Calculated properties

Compound & Space group & Functional & IPA birefringence Δn(0) in the static limit & Long-wavelength refractive index (IPA) \\
\hline
monoclinic LiMnO4Ti & #15 & r2SCAN+U with independent particles and r2SCAN+U's gap, at long wavelengths & 0.275 & 2.27 \\
orthorhombic GeO4PbSr & #19 & r2SCAN with independent particles and HSE06's gap, at long wavelengths & 0.016 & 1.96 \\
double perovskite NbO6Sr2Y & - & r2SCAN with independent particles and HSE06's gap, at long wavelengths & 0.010 & 2.00 \\
GeSi3 & P-4m2 & r2SCAN with independent particles and G0W0's gap, at long wavelengths & 0.004 & 3.35 \\
orthorhombic Cu2GeS2Te2Zn & #31 & r2SCAN with independent particles and HSE06's gap, at long wavelengths & 0.094 & 2.96 \\
MgVO3 & Cmcm & r2SCAN+U with independent particles and r2SCAN+U's gap, at long wavelengths & 0.229 & 1.89 \\
γ-In2Se3 & - & r2SCAN with independent particles and HSE06's gap, at long wavelengths & 0.084 & 2.61 \\